DFT results

r2SCAN run on TiMn4Al3 in R-3m finished: volume = 14.2 Å³ per atom
r2SCAN+rVV10 run on Si₃PCl in Pmn2₁, no. 31 finished: shear modulus = 17 GPa, Young's modulus = 43 GPa
a learned potential, on a structure that the potential relaxed and DFT didn't run on BiSc₃Te₆ in R-3, no. 148 finished: volume by a learned potential, on a structure that it relaxed and DFT didn't = 31.93 Å³ per atom, formation energy by a learned potential, on a structure that it relaxed and DFT didn't = -1.042 eV per atom, energy above rivals by a learned potential, on a structure that it relaxed and DFT didn't = 65 meV per atom
r2SCAN run on Ge₂VN₄ in P6₃/mmc, no. 194 (remark: the magnetic order is undecided) finished: largest atomic moment = 0.85 μB, magnetisation = 0.15 T, size of the spin polarisation at Fermi level = 100 %, lead of parallel spins over the best other order = 0.0 meV per magnetic atom